First-principles data

A surface O atom (bonded to Si, and to Si of the adsorbate; 0.4 Å below the adsorbate-free surface's top heavy atom) beside the adsorbed product of the step O-H* + SiMe3Cl → O-SiMe2Cl* + CH4 on α-cristobalite SiO2(101) with 4.9 single silanols per nm² (coverage 0.61 per nm²) was studied in r2SCAN on r2SCAN+rVV10 geometries (remark: the product may have lower forms), where its ground-state partial charge on O from Bader analysis equals -1.64 e and its net Bader charge of the core-ionized oxygen atom, core-hole charge included equals -0.92 e.
Within scalar-relativistic PBE0, an isolated pair of neutral Re and Pt atoms (lowest electronic state found, head-on collision, by centre-of-mass energy) (remark: not checked against measurements; lacks spin-orbit coupling, which matters here) is found to have a minimum interatomic separation R_min in a collision at 1 eV of 1.856 angstrom, a minimum interatomic separation R_min in a collision at 3 eV of 1.792 angstrom, a minimum interatomic separation R_min in a collision at 10 eV of 1.649 angstrom, a minimum interatomic separation R_min in a collision at 30 eV of 1.461 angstrom, a minimum interatomic separation R_min in a collision at 100 eV of 1.225 angstrom and a minimum interatomic separation R_min in a collision at 300 eV of 1.002 angstrom.
A Ga atom (bonded to 4 O; 3.42 Å from the defect) at interstitial H (charge +1; as a hydroxyl; nearest metals Ga at 2.2 Å, Ga at 2.3 Å, Ga at 2.6 Å, Ga at 2.8 Å and Ga at 3.4 Å) in amorphous oxide of Ga and Zn in the atomic ratio 2:1 was studied in HSE06 on r2SCAN geometries (remark: such values missed their lab check; a learned potential made the glass), where its ⁷¹Ga QCC (C_Q) equals 16.0 MHz.
Within a collision-limit estimate on ωB97M-V//PBE0-D3(BJ), the gas-phase reaction Hf(OMe)3(OSiMe3) → Hf(OMe)3 + OSiMe3 (remark: not checked against measurements) is found to have a maximum possible log10 k∞ at 200 °C, k∞ in s⁻¹ of -41.4, a maximum possible log10 k∞ at 300 °C, k∞ in s⁻¹ of -30.4 and a maximum possible log10 k∞ at 400 °C, k∞ in s⁻¹ of -22.6.